ordered Ba0.5Sr0.5Cd2Sb2 [No. 10] was studied in PET-OMat-S (machine-learned potential), where its softest optical mode frequency at q = 0 (negative if unstable) equals 40.98 cm^-1.